First-principles data

| compound | space group | case | method | elastic strain energy [meV per atom] | average in-plane stress (tensile positive) [GPa] |
|---|---|---|---|---|---|
| CuSrGe | No. 194 | +1.6% equibiaxial strain in (11-20) | PET-MAD-S 1.6 (machine-learned potential) | 3.259 | 1.350 |
| TlPbRbBr6 | No. 149 | -0.75% equibiaxial strain in (11-20) | r2SCAN meta-GGA | 0.135 | -0.071 |